Simulation summary

Task: estimate the ωB97X-D3(BJ) result for gaseous ZrCl(OH)3⁻ (doublet, anion of: chlorotrihydroxozirconium) (remark: the ion is at best metastable).
Answer: d(Zr–Cl) 2.567 Å, smallest zirconium–oxygen internuclear separation (central atom to ligand) 1.998 Å, longest centre–ligand distance r_max(Zr–O) 2.028 Å, Cl-Zr-O bond angle (min.) 86 deg, widest angle at zirconium between Zr–Cl and Zr–O bonds 159 deg and minimum bond angle θ(O–Zr–O) 99 deg

Q: What does ωB97X-D3(BJ) give for the activated complex of the gas-phase reaction in which Si2H6 silylates ZrCl4 to yield Zr(SiH3)Cl3 and SiH3Cl (on the singlet potential energy surface)?
A: The r(Zr–Cl) for the bond being broken is 2.62 Å, the bond order (Mayer) of the Zr–Cl bond undergoing cleavage is 0.46, the d(Si–Si) of the breaking bond is 2.63 Å, the Si-Si Mayer bond order (breaking bond) is 0.51, the forming Zr–Si bond length is 2.73 Å and the MBO of the forming Zr–Si bond is 0.57.